compound & space group & system & functional & remark & top zone-centre optical mode [cm^-1] \\
\hline
Ga2Al2P3As & P3m1 & - & r2SCAN meta-GGA & without LO-TO splitting & 447 \\
NiAsSe & Pmn21 & - & HSE06 hybrid DFT & without LO-TO splitting & 272 \\
Ga2CS & I-42d & - & GGA-PBEsol & without LO-TO splitting & 695 \\
NaTl3Br4 & Cmmm & +3% uniaxial strain along [010], other dimensions held & r2SCAN meta-GGA & without LO-TO splitting & 114 \\
AlCdAsS & R3m & lattice parameters set to CdGaAsS values & PET-OMAD-S (machine-learned potential) & without LO-TO splitting & 405 \\
MnSeTe & P3m1 & - & rVV10 & without LO-TO splitting & 240 \\
InGa3P3As & Amm2 & - & r2SCAN meta-GGA & without LO-TO splitting & 364 \\
VBi2SbO8 & I-4 & 10 GPa & r2SCAN meta-GGA & without LO-TO splitting & 812 \\
Zn3Hg2S3Se2 & R3m & - & Stillinger-Weber (force field) & without LO-TO splitting & 449 \\
Mo3Ir & Pm-3n & - & r2SCAN meta-GGA & without LO-TO splitting & 270 \\
K2SnHfSe4 & P2/m & - & r2SCAN meta-GGA & without LO-TO splitting & 184 \\
TlIrHfMg & F-43m & - & r2SCAN meta-GGA & without LO-TO splitting & 273 \\